Crystal  Case  Theory  Remark  Result
Ru(10-10) with a terrace Cl coverage of 6.5 nm⁻²  etch step *RuO2 + *Cl → RuO2Cl(g) (the Ru is an adatom, and takes Cl from the terrace), simulation cell with a 0.92 nm² cross-section parallel to the surface  transition-state theory on r2SCAN+rVV10  not checked against measurements; r2SCAN+rVV10's magnetism here may be an artefact; the products lie above the transition state  log10 of the rate coefficient for barrier crossing in s⁻¹ at 25 °C 3.9; log10 of the rate coefficient for barrier crossing in s⁻¹ at 250 °C 7.6; log10 of the rate coefficient for barrier crossing in s⁻¹ at 600 °C 9.7
β-Ga2O3(010) (clean surface)  etch step Cl2(g) → Cl (on 1 O) + Cl (on 2 Ga), with the surface's O-Ga formed (Cl2 breaking its Cl-Cl bond), computational cell spanning 1.37 nm² in the surface plane  transition-state theory on rev-vdW-DF2//r2SCAN+rVV10  not checked against measurements; the surface is metastable, as it has a lower form  base-10 logarithm of the first-order rate constant in s⁻¹ for reaction of the adsorbed reactant at 25 °C 10.5; base-10 logarithm of the first-order rate constant in s⁻¹ for reaction of the adsorbed reactant at 250 °C 11.2; base-10 logarithm of the first-order rate constant in s⁻¹ for reaction of the adsorbed reactant at 600 °C 11.5
H-covered InN(000-1) surface  reaction Ga(C2H5)3(g) + H* → Ga(C2H5)2* + C2H6(g) (exchange with a surface group; the molecule's C atom bonds to the surface group's H atom, and the rest of the molecule stays on the surface) at a surface N atom, θ_H = 0.75 ML, cell area 1.30 nm²  transition-state theory on HSE06-D3(BJ)//r2SCAN+rVV10  not checked against measurements  log₁₀ of the first-order rate constant for reaction from the adsorbed state, in s⁻¹, at 400 °C 2.6; log₁₀ of the first-order rate constant for reaction from the adsorbed state, in s⁻¹, at 550 °C 4.6; log₁₀ of the first-order rate constant for reaction from the adsorbed state, in s⁻¹, at 700 °C 5.9
amorphous SiO2 with a surface OH density of 4.1 nm⁻²  reaction (O)2Ta(NMe2)3* + H2O → (O)2Ta(NMe2)2(OH)* + HNMe2 (co-reactant's ligand exchange; following O-H* + Ta(NMe2)5 → O-Ta(NMe2)4* + HNMe2 and then O-H* + O-Ta(NMe2)4* → (O)2Ta(NMe2)3* + HNMe2; the grafted Ta is bonded to two O of the surface), calculated in a cell of 1.45 square nanometers  transition-state theory on HSE06-D3(BJ)//r2SCAN+rVV10  r2SCAN+rVV10 missed its lab check on barriers; a higher saddle may lie on the way; one patch of a glass that a learned potential made  log10 of the first-order rate constant in s⁻¹ for barrier crossing from the adsorbed state at 300 °C 7.3; log10 of the first-order rate constant in s⁻¹ for barrier crossing from the adsorbed state at 400 °C 8.0
monoclinic HfO2(001) hydroxylated to 7.6 bridging OH/nm²  reaction O-AlMe(OiPr)* + H2O → O-Al(OH)(OiPr)* + CH4 (co-reactant's ligand exchange; following O-H* + AlMe2(OiPr) → O-AlMe(OiPr)* + CH4; the grafted Al is bonded to two O and one OH of the surface), calculated in a cell of 1.06 square nanometers  transition-state theory on RPBE//r2SCAN+rVV10  r2SCAN+rVV10 missed its lab check on barriers; the barrier may be largely the molecule's release from another site  log10 of the first-order rate constant in s⁻¹ for barrier crossing from the adsorbed state at 400 °C 5.8
hydroxylated m-ZrO2(-111) (4.5 bridging OH nm⁻²)  reaction O-H* + O-ZrBr3* → (O)2ZrBr2* + HBr (later ligand exchange; following O-H* + ZrBr4 → O-ZrBr3* + HBr; the grafted Zr is bonded to two O and one OH of the surface), cell cross-section 1.33 nm² parallel to the surface  transition-state theory on rev-vdW-DF2//r2SCAN+rVV10  r2SCAN+rVV10 missed its lab check on barriers; may be largely strain; the products lie above the transition state; the saddle may be that of another motion  log k (base 10, s⁻¹) relative to an intermediate as the starting state, T = 100 °C -9.9; log k (base 10, s⁻¹) relative to an intermediate as the starting state, T = 200 °C -5.0; log k (base 10, s⁻¹) relative to an intermediate as the starting state, T = 300 °C -1.8; log k (base 10, s⁻¹) relative to an intermediate as the starting state, T = 400 °C 0.5
clean (111) surface of Cu  reaction SiH2* → SiH* + H* (further dissociation; following SiH4 → SiH3* + H* and then SiH3* → SiH2* + H*; the grafted Si is bonded to three Cu of the surface), cell cross-section 0.88 nm² parallel to the surface  transition-state theory on r2SCAN+rVV10  not checked against measurements  log10 of the rate coefficient for crossing the barrier, in s⁻¹, at 100 °C 11.3; log10 of the rate coefficient for crossing the barrier, in s⁻¹, at 200 °C 11.6; log10 of the rate coefficient for crossing the barrier, in s⁻¹, at 300 °C 11.9; log10 of the rate coefficient for crossing the barrier, in s⁻¹, at 400 °C 12.1
clean (111) surface of Al  reaction W(CO)5* → W(CO)4* + CO* (further dissociation; following W(CO)6 → W(CO)5* + CO*; the grafted W is bonded to three Al of the surface), cell cross-section 1.10 nm² parallel to the surface  transition-state theory on r2SCAN+rVV10  not checked against measurements  log10 of the rate coefficient for crossing the barrier, in s⁻¹, at 100 °C 5.7; log10 of the rate coefficient for crossing the barrier, in s⁻¹, at 200 °C 7.3; log10 of the rate coefficient for crossing the barrier, in s⁻¹, at 300 °C 8.3; log10 of the rate coefficient for crossing the barrier, in s⁻¹, at 400 °C 9.0
bare InAs(110) surface  reaction GaCl3(g) → GaCl2* + Cl* (dissociative adsorption; GaCl2 goes to the As atom and Cl to the In atom) at two bonded surface atoms (bare In and bare As), cell cross-section 1.57 nm² parallel to the surface  transition-state theory on ωB97M-V//r2SCAN+rVV10  r2SCAN+rVV10 missed its lab check on barriers  log₁₀ of the first-order rate constant for reaction from the adsorbed state, in s⁻¹, at 400 °C 6.9; log₁₀ of the first-order rate constant for reaction from the adsorbed state, in s⁻¹, at 550 °C 8.0; log₁₀ of the first-order rate constant for reaction from the adsorbed state, in s⁻¹, at 700 °C 8.8
H-covered Si(001)-2×1 with rebonded SB steps  reaction Ge2H6(g) + H* → GeH3* + GeH4(g) (exchange with a surface group; the molecule's Ge atom gives one of its own H atoms to the leaving group, and takes the surface's) at a surface Si atom that is rebonded to a step, 4.73 nm² cell  transition-state theory on ωB97M-V//r2SCAN+rVV10 with a CCSD(T) cluster correction  not checked against measurements  log₁₀ of the first-order rate constant for reaction from the adsorbed state, in s⁻¹, at 800 °C 5.6; log₁₀ of the first-order rate constant for reaction from the adsorbed state, in s⁻¹, at 1000 °C 6.9
otherwise H-terminated diamond(111)  reaction PH2* → PH* + H* (decomposition of an adsorbed fragment; the group's H moves to a surface C atom that is two bonds from its site) at two neighbouring top atoms (C-PH2 and bare C), calculated in a cell of 0.88 square nanometers  transition-state theory on r2SCAN+rVV10  this method missed its lab check on barriers  log_10 of the elementary rate constant k in s⁻¹ for passage over the barrier at T = 700 °C 11.4; log_10 of the elementary rate constant k in s⁻¹ for passage over the barrier at T = 900 °C 11.7; log_10 of the elementary rate constant k in s⁻¹ for passage over the barrier at T = 1100 °C 11.9
clean (111) surface of Pt  reaction AlCl3 → AlCl2* + Cl* (dissociative adsorption), cell cross-section 1.07 nm² parallel to the surface  transition-state theory on RPBE//r2SCAN+rVV10  r2SCAN+rVV10 missed its lab check on barriers; its electronic state is in doubt  log₁₀ of the first-order rate constant for reaction from the adsorbed state, in s⁻¹, at 100 °C 7.7; log₁₀ of the first-order rate constant for reaction from the adsorbed state, in s⁻¹, at 200 °C 8.8; log₁₀ of the first-order rate constant for reaction from the adsorbed state, in s⁻¹, at 300 °C 9.5; log₁₀ of the first-order rate constant for reaction from the adsorbed state, in s⁻¹, at 400 °C 10.0
LiF(100)  ligand transfer F* + NbCl5 → Cl* + NbFCl4, which hands Cl to a top Li atom (originally bonded to 5 F), 1.18 nm² cell  transition-state theory on HSE06-D3(BJ)//r2SCAN+rVV10  r2SCAN+rVV10 missed its lab check on barriers; a higher saddle may lie on the way; a lower path may exist; the products lie above the transition state  log10 of the first-order rate constant in s⁻¹ for reaction of the adsorbed reactant at 150 °C 2.6; log10 of the first-order rate constant in s⁻¹ for reaction of the adsorbed reactant at 250 °C 4.6; log10 of the first-order rate constant in s⁻¹ for reaction of the adsorbed reactant at 350 °C 5.9
amorphous Si3N4 with 4.3 NH2 and 4.3 NH per nm²  etch step (*N)SiF3 + HF(g) + NH3(g) → *NH + NH3(g) + SiF4(g) (HF breaking the last Si-N back bond, with NH3 as the proton's relay; once the site has reacted with 2 HF), at the Si that starts bonded to F at 1.58, F at 1.58, F at 1.58 and N at 1.67 Å, whose 1.67 Å bond breaks, 1.16 nm² cell  transition-state theory on rev-vdW-DF2//r2SCAN+rVV10  r2SCAN+rVV10 missed its lab check on barriers; its edge-sharing tetrahedra may be unusually reactive; one patch of a glass that a learned potential made; one site of one small amorphous model; the products lie above the transition state; the surface is metastable, as it has a lower form  base-10 log of the barrier-crossing rate constant (s⁻¹) at 25 °C, intermediate as initial state 3.1; base-10 log of the barrier-crossing rate constant (s⁻¹) at 250 °C, intermediate as initial state 7.3; base-10 log of the barrier-crossing rate constant (s⁻¹) at 600 °C, intermediate as initial state 9.6
slab of Ge(110) whose top-layer atoms are each capped with one H  etch step (*Ge)(*GeH)Ge(OH)2 + H2O(g) + H2O(g) → (*GeH)Ge(OH)3 + *GeH + H2O(g) (H2O breaking the Ge-Ge back bond, with a second H2O as the proton's relay; once the site has reacted with 1 H2O), computational cell spanning 1.36 nm² in the surface plane  transition-state theory on HSE06-D3(BJ)//r2SCAN+rVV10 with a ωB97M-V cluster correction  r2SCAN+rVV10 missed its lab check on barriers  base-10 logarithm of the first-order rate constant in s⁻¹ for reaction of the adsorbed reactant at 25 °C -4.9; base-10 logarithm of the first-order rate constant in s⁻¹ for reaction of the adsorbed reactant at 250 °C 2.7; base-10 logarithm of the first-order rate constant in s⁻¹ for reaction of the adsorbed reactant at 600 °C 6.8
(110) facet of CuCl  ligand transfer Cl* + Ga(CH3)3 → CH3* + GaCl(CH3)2, which hands CH3 to a top Cu atom (originally bonded to 3 Cl), simulation cell with a 1.60 nm² cross-section parallel to the surface  transition-state theory on r2SCAN+rVV10  this method missed its lab check on barriers; a higher saddle may lie on the way; a lower path may exist; other bonds change too; the products lie above the transition state; the whole slab distorted, so it may not be the real surface  log10 of the first-order rate constant in s⁻¹ for reaction of the adsorbed reactant at 150 °C 1.9; log10 of the first-order rate constant in s⁻¹ for reaction of the adsorbed reactant at 250 °C 3.8; log10 of the first-order rate constant in s⁻¹ for reaction of the adsorbed reactant at 350 °C 5.0